| Crystal | Space group | Case | Theory | Electronic density of states near the Fermi level (within about 0.4 eV) [states/eV per atom] | Largest on-site spin moment [μ_B] | Relative energy vs. the run started with all spins parallel [meV per Co atom] |
|---|---|---|---|---|---|---|
| Co1 Ir3 | Imm2 | spins 120° spiral | PBEsol | 1.336 | 1.472 | 60.24 |